{"formula": "Ag1 Cl4 Cu3", "sg": "No. 215", "xc": "HSE03", "remark": "doubtful: it includes the strain energy of another functional's geometry", "energy of mixing from CuCl and AgCl in the F-43m structure [meV/atom]": 9.071}